First-principles data

Within r2SCAN+rVV10, U3Sb4 [I-43d, No. 220] is found to have a mean atoms-in-molecules (AIM) charge on U of 1.45 e and a mean atoms-in-molecules (AIM) charge on Sb of -1.08 e. Hf2C [P-3m1, No. 164] was studied in r²SCAN, where its mean atoms-in-molecules (AIM) charge on Hf equals 1.13 e and its mean atoms-in-molecules (AIM) charge on C equals -2.26 e. ScHfGaGe3 [Amm2] was studied in r²SCAN, where its mean atoms-in-molecules (AIM) charge on Sc equals 1.48 e, its mean atoms-in-molecules (AIM) charge on Hf equals 1.46 e, its mean atoms-in-molecules (AIM) charge on Ga equals -0.24 e and its mean atoms-in-molecules (AIM) charge on Ge equals -0.90 e. Within r2SCAN+U, RhCoLa2O6 [C2/m, No. 12] is found to have a mean atoms-in-molecules (AIM) charge on La of 2.15 e, a mean atoms-in-molecules (AIM) charge on Co of 1.46 e, a mean atoms-in-molecules (AIM) charge on Rh of 1.55 e and a mean atoms-in-molecules (AIM) charge on O of -1.22 e. ordered W0.5Mo0.5O3 [Amm2, No. 38] was studied in r²SCAN, where its mean atoms-in-molecules (AIM) charge on W equals 3.17 e, its mean atoms-in-molecules (AIM) charge on Mo equals 2.90 e and its mean atoms-in-molecules (AIM) charge on O equals -1.01 e. Within r²SCAN, Cu3Mg2Ge [P63/mmc, No. 194] is found to have a mean atoms-in-molecules (AIM) charge on Mg of 1.59 e, a mean atoms-in-molecules (AIM) charge on Cu of -0.72 e and a mean atoms-in-molecules (AIM) charge on Ge of -1.03 e. Sn3NiCa3 [C2/m, No. 12] was studied in r²SCAN, where its mean atoms-in-molecules (AIM) charge on Ca equals 1.36 e, its mean atoms-in-molecules (AIM) charge on Ni equals -0.73 e and its mean atoms-in-molecules (AIM) charge on Sn equals -1.12 e. C32H16CuF12N8Sb2 [P-1] was studied in r2SCAN+rVV10, where its mean atoms-in-molecules (AIM) charge on Cu equals 1.19 e, its mean atoms-in-molecules (AIM) charge on Sb equals 3.39 e, its mean atoms-in-molecules (AIM) charge on C equals 0.28 e, its mean atoms-in-molecules (AIM) charge on N equals -1.27 e, its mean atoms-in-molecules (AIM) charge on H equals 0.12 e and its mean atoms-in-molecules (AIM) charge on F equals -0.73 e. Within r2SCAN+rVV10, Pd2Ba3Sb4 [C2/m, No. 12] is found to have a mean atoms-in-molecules (AIM) charge on Ba of 1.25 e, a mean atoms-in-molecules (AIM) charge on Pd of -0.66 e and a mean atoms-in-molecules (AIM) charge on Sb of -0.61 e. Ga11Y3 [Immm, No. 71] was studied in r²SCAN, where its mean atoms-in-molecules (AIM) charge on Y equals 1.59 e and its mean atoms-in-molecules (AIM) charge on Ga equals -0.43 e. GaPd9Ta2 [P4/mmm, No. 123] was studied in r²SCAN, where its mean atoms-in-molecules (AIM) charge on Ta equals 1.61 e, its mean atoms-in-molecules (AIM) charge on Pd equals -0.42 e and its mean atoms-in-molecules (AIM) charge on Ga equals 0.57 e. glaserite-type V2TmK3O8 was studied in r²SCAN, where its mean atoms-in-molecules (AIM) charge on K equals 0.87 e, its mean atoms-in-molecules (AIM) charge on Tm equals 2.25 e, its mean atoms-in-molecules (AIM) charge on V equals 2.24 e and its mean atoms-in-molecules (AIM) charge on O equals -1.17 e. Ga2InSr3Ba3 [P-62m, No. 189] was studied in r²SCAN, where its mean atoms-in-molecules (AIM) charge on Ba equals 1.04 e, its mean atoms-in-molecules (AIM) charge on Sr equals 1.15 e, its mean atoms-in-molecules (AIM) charge on In equals -2.56 e and its mean atoms-in-molecules (AIM) charge on Ga equals -2.01 e. Y2V3O9 [P21] was studied in r2SCAN+U, where its mean atoms-in-molecules (AIM) charge on Y equals 2.25 e, its mean atoms-in-molecules (AIM) charge on V equals 2.20 e and its mean atoms-in-molecules (AIM) charge on O equals -1.23 e. Within r²SCAN, InTiPd2 [P63/mmc, No. 194] is found to have a mean atoms-in-molecules (AIM) charge on Pd of -0.93 e, a mean atoms-in-molecules (AIM) charge on Ti of 1.48 e and a mean atoms-in-molecules (AIM) charge on In of 0.39 e. Re2C [P63/mmc, No. 194] was studied in r²SCAN, where its mean atoms-in-molecules (AIM) charge on Re equals 0.59 e and its mean atoms-in-molecules (AIM) charge on C equals -1.17 e. Within r²SCAN, V5CrRu2 [I4/mmm] is found to have a mean atoms-in-molecules (AIM) charge on V of 0.59 e, a mean atoms-in-molecules (AIM) charge on Cr of -0.44 e and a mean atoms-in-molecules (AIM) charge on Ru of -1.26 e. Within r²SCAN, La3AgO6 [P2/m] is found to have a mean atoms-in-molecules (AIM) charge on Ag of 1.10 e, a mean atoms-in-molecules (AIM) charge on La of 2.13 e and a mean atoms-in-molecules (AIM) charge on O of -1.25 e. C4H3KO4 [Pbcm, No. 57] was studied in r2SCAN+rVV10, where its mean atoms-in-molecules (AIM) charge on K equals 0.89 e, its mean atoms-in-molecules (AIM) charge on H equals 0.27 e, its mean atoms-in-molecules (AIM) charge on C equals 0.83 e and its mean atoms-in-molecules (AIM) charge on O equals -1.26 e. CdIrLiH6 [F-43m, No. 216] was studied in r²SCAN, where its mean atoms-in-molecules (AIM) charge on Li equals 0.91 e, its mean atoms-in-molecules (AIM) charge on Ir equals -0.11 e, its mean atoms-in-molecules (AIM) charge on Cd equals 1.02 e and its mean atoms-in-molecules (AIM) charge on H equals -0.30 e. Within r2SCAN+U+rVV10, MnBaBr4 [I41/amd, No. 141] is found to have a mean atoms-in-molecules (AIM) charge on Ba of 1.59 e, a mean atoms-in-molecules (AIM) charge on Mn of 1.32 e and a mean atoms-in-molecules (AIM) charge on Br of -0.73 e. Sr6Si2Bi [Immm] was studied in r²SCAN, where its mean atoms-in-molecules (AIM) charge on Sr equals 1.15 e, its mean atoms-in-molecules (AIM) charge on Si equals -1.88 e and its mean atoms-in-molecules (AIM) charge on Bi equals -2.13 e. Within r²SCAN, PdCuAu [Cmcm] is found to have a mean atoms-in-molecules (AIM) charge on Pd of -0.13 e, a mean atoms-in-molecules (AIM) charge on Cu of 0.22 e and a mean atoms-in-molecules (AIM) charge on Au of -0.10 e. Within r²SCAN, AlCu2RhSc4 [R-3m, No. 166] is found to have a mean atoms-in-molecules (AIM) charge on Sc of 1.47 e, a mean atoms-in-molecules (AIM) charge on Rh of -2.22 e, a mean atoms-in-molecules (AIM) charge on Cu of -1.28 e and a mean atoms-in-molecules (AIM) charge on Al of -1.11 e. Within r²SCAN, Sr2Rh4SnSb3 [P-4m2] is found to have a mean atoms-in-molecules (AIM) charge on Sr of 1.41 e, a mean atoms-in-molecules (AIM) charge on Rh of -0.80 e, a mean atoms-in-molecules (AIM) charge on Sn of 0.35 e and a mean atoms-in-molecules (AIM) charge on Sb of 0.01 e. Within r²SCAN, Au2CaGe2 [I4/mmm, No. 139] is found to have a mean atoms-in-molecules (AIM) charge on Ca of 1.48 e, a mean atoms-in-molecules (AIM) charge on Au of -0.91 e and a mean atoms-in-molecules (AIM) charge on Ge of 0.17 e. Within r²SCAN, InPt4Y2Si3 [P-4m2, No. 115] is found to have a mean atoms-in-molecules (AIM) charge on Y of 1.84 e, a mean atoms-in-molecules (AIM) charge on Pt of -1.62 e, a mean atoms-in-molecules (AIM) charge on In of 0.60 e and a mean atoms-in-molecules (AIM) charge on Si of 0.74 e. PdMo(NH3)4O4 [I41/amd] was studied in r2SCAN+rVV10, where its mean atoms-in-molecules (AIM) charge on Pd equals 0.75 e, its mean atoms-in-molecules (AIM) charge on Mo equals 2.67 e, its mean atoms-in-molecules (AIM) charge on O equals -1.08 e, its mean atoms-in-molecules (AIM) charge on N equals -1.15 e and its mean atoms-in-molecules (AIM) charge on H equals 0.46 e. Within r2SCAN+rVV10, AuLaCaSe3 [Cmcm, No. 63] is found to have a mean atoms-in-molecules (AIM) charge on Ca of 1.53 e, a mean atoms-in-molecules (AIM) charge on La of 1.81 e, a mean atoms-in-molecules (AIM) charge on Au of -0.28 e and a mean atoms-in-molecules (AIM) charge on Se of -1.02 e. YF3 [P63/mmc, No. 194] was studied in r²SCAN, where its mean atoms-in-molecules (AIM) charge on Y equals 2.45 e and its mean atoms-in-molecules (AIM) charge on F equals -0.82 e. SnIr2Si2 [I4/mmm, No. 139] was studied in r²SCAN, where its mean atoms-in-molecules (AIM) charge on Ir equals -2.23 e, its mean atoms-in-molecules (AIM) charge on Sn equals 0.60 e and its mean atoms-in-molecules (AIM) charge on Si equals 1.93 e. Rb2KTlBr4 [P2/m] was studied in r2SCAN+rVV10, where its mean atoms-in-molecules (AIM) charge on Rb equals 0.83 e, its mean atoms-in-molecules (AIM) charge on K equals 0.84 e, its mean atoms-in-molecules (AIM) charge on Tl equals 0.67 e and its mean atoms-in-molecules (AIM) charge on Br equals -0.79 e.